Computed values

## orthorhombic TlPbCl3 (thallium lead trichloride) in Pnma
DFT-r2SCAN results
modulus of rigidity: 7 GPa
Young's modulus: 19 GPa

## CuPt-ordered GaAlAs2 in R3m
a search for surface states (r2SCAN) results
remark: may differ on a face or cut of like energy
computed energy depth to which empty surface states extend into the bandgap: 0.05 eV
computed energy by which filled surface states extend into the bandgap: 0.00 eV
computed total in-gap energy width of surface states: 0.05 eV

## orthorhombic YAlB2O6 in Ibam
DFT-r2SCAN results
V/N: 10.8 Å3/atom

## triclinic Ti3MgO7 in P-1
DFT-r2SCAN results
formation energy from the elements: -3.28 eV/atom